Computed values

| Compound | Symmetry | System | Method | Result |
|---|---|---|---|---|
| cadmium titanium oxide (CdTiO3) | Pmc21 | neutral titanium vacancy defect, vs. pure elements, 40 atoms/cell | PBEsol | formation energy 15.17 eV |
| Ba2H2BrCl3 | Pm | - | PBEsol | transverse speed of sound in a polycrystal 1.727 km/s; elastic Debye temperature 197.9 K |